First-principles data

TiNbCoNiSi2 (Pmn21)
functional: r2SCAN
mean atomic volume: 13.1 Å3/atom